Computed values

With HSE06-D3//r2SCAN+rVV10, we obtain for GeH4 on the clean wurtzite ZnO(10-10) surface (coverage 0.75 per nm², reacted: split into GeH3 (on O) and H (on Zn), 1 Ge-H bond opened) (remark: not checked against measurements; other products may be lower) a reactive adsorption energy from the gas (negative if exothermic) of -0.98 eV. With GGA-PBEsol, we obtain for a 2-atom Mn nanocluster on the Si(100)-(2×1) surface whose dimer atoms are each terminated by one H (lowest-energy configuration found, surface reaction allowed) (remark: the same calculation in r2SCAN+rVV10 missed its lab check; an atom lies within the surface; the lowest form lies wholly beneath the top layer; it reacts with the surface, and a lower structure may well be missing) a binding energy per atom against isolated adatoms (positive if bound) of 0.15 eV and a binding energy per atom against free atoms (positive if bound) of 3.14 eV. With optB88-vdW//rev-vdW-DF2, we obtain for the reaction PtF6* + Si* → PtF5* + SiF* on the Pt(111) surface (remark: the same calculation in rev-vdW-DF2 missed its lab check; the saddle is only one stage's, and another may be higher; a lower minimum lies just before the saddle; DFT didn't follow the whole path; the top lies below the separated reactants or products) an activation barrier from the separately adsorbed reactants of -0.11 eV. With r2SCAN+rVV10, we obtain for the band of the skeletal bend at CH bonded to two C and Ru (mixed with the antisymmetric Ru-C stretch of CH bonded to two C and Ru; the lower in wavenumber of 2 such; 2 modes per cell) at the reacting site before the step O-Ru(C5H5)* + H2O → O-Ru(OH)* + CpH (earlier: RuCp2 binds at O-H and loses Cp as CpH) on α-cristobalite SiO2(101) surface with 4.9 single silanol groups per nm² (supercell cross-section 1.6 nm²) (remark: such values missed their lab check in r2SCAN+rVV10) a harmonic wavenumber of the band's lowest mode of 577 cm-1 and a harmonic wavenumber of the band's highest mode of 587 cm-1. Calculations on W in an interstitial position in ferroelectric LiNbO3 (dopant-favourable growth limit, μ_W − μ_W(elemental) = 0 eV) with r2SCAN with HSE06 band edges (remark: a lower state may be missing; the guest may have taken a host atom's site; not checked against measurements) yield a formation energy with Fermi level at valence band top (charge 0) of 2.91 eV. With LAK on r2SCAN geometries, we obtain for an In atom (bonded to 4 O; to 5 O without the defect; 2.68 Å from the defect) at an O vacancy (charge +2; the missing O was bonded to 2 In, 1 Ga and 1 Zn; nearest metals In at 2.1 Å, Ga at 2.4 Å, In at 2.7 Å, Zn at 2.7 Å and In at 3.5 Å) in amorphous phase of In-Ga-Zn-O with 2:1:1 cation stoichiometry (remark: such values missed their lab check, which had only other elements; a learned potential made the glass) a quadrupole coupling C_Q of ¹¹⁵In of 282 MHz. With DD-RSH-CAM, we obtain for Au incorporated on the La sublattice in rhombohedral perovskite LaAlO3 (remark: spin-orbit coupling matters here, and is left out; less sure for a partly filled d or f shell; r2SCAN misplaces the host's 4f levels; the host's gap may be too wide) a transition level above valence band (-2/-3) of 5.81 eV and a transition level below conduction band (-2/-3) of 0.61 eV. Calculations on the etch step (*GeH)(*Si)2Si(OH) + H2O(g) + H2O(g) → (*Si)2Si(OH)2 + *GeH2 + H2O(g) (H2O breaking the Si-Ge dimer bond, with a second H2O as the proton's relay) on Si0.5Ge0.5(100) surface with OH on the Si atom and H on the Ge atom of every dimer, on alternating sides of the dimer row (Si site, nearest neighbors before the step: O 1.66 Å, Si 2.35 Å, Si 2.36 Å, Ge 2.47 Å, bond broken: 2.47 Å, cell area: 1.22 nm²) with r2SCAN+rVV10 (remark: this method missed its lab check on barriers; one random arrangement of the alloy) yield an activation barrier (from the adsorbed state) of 1.12 eV, a transition-state energy (relative to the separated reactants) of -0.23 eV and a reverse barrier (from the adsorbed products) of 1.21 eV. Calculations on an In atom (neighbours O at 2.09, 2.14, 2.19, 2.26, 2.34 and 2.52 Å; nearest metal In at 3.13 Å; 2.22 Å from the defect) at an O vacancy (charge +2; the missing O was bonded to 4 In; nearest metals In at 2.1 Å, In at 2.2 Å, In at 2.2 Å, In at 2.2 Å and Ga at 3.4 Å) in a-InGaO (In:Ga = 1:1) with HSE06 ΔSCF on r2SCAN geometries (remark: not checked against measurements; a learned potential made the glass; without the cell's charged background, about 0.2 eV higher per unit of positive charge) yield a core-level In 3d binding-energy shift (relative to its element's mean in the defect-free film) of 0.43 eV. Calculations on the reaction Si-CH3 + HBr → Si-Br + CH4 of one molecule with one Si-CH3 bond in methyl-terminated OSG (SiCOH) with Me/Si = 1.0 (Si22C22O33H66 cell) (1.84 Å bond selected for a low-energy activated complex, first shell of 3 O and 1 C for the attacked Si, 3 H and 1 Si for the leaving C, Si–C–neighbor angles 111°, 111°, 112°) with PBE0-D3(BJ) on r2SCAN+rVV10 geometries (remark: barely checked against measurements; the glass is a bond-switching model; probably about 0.2 eV too low, to judge by coupled cluster on molecules) yield a transition-state energy (relative to the free gas and the empty glass) of 1.07 eV and an activation barrier (from the molecule's lowest state beside the bond) of 1.58 eV. With r²SCAN, we obtain for the Si-F pair (Si on Ru's site and F off-centre on a vacant Ru site) in Ru (space group P63/mmc) (96-site supercell, 3.64 Å apart, on lattice sites 4.27 Å apart, sharing 3 host neighbours, F beside 3 Ru) a shortest F-Ru distance of 2.15 Å and a displacement of F off the lattice site of 0.68 Å. With r2SCAN+rVV10//rev-vdW-DF2, we obtain for the reaction Al(CH3)3* → Al(CH3)2* + CH3* on Al-terminated RuAl(100) precovered with 1.9 tmm per nm² (1.07 nm² cell, tmm: trimethylenemethane) (remark: this method puts whole depositions too far uphill) a reaction energy (each species adsorbed separately) of 0.47 eV.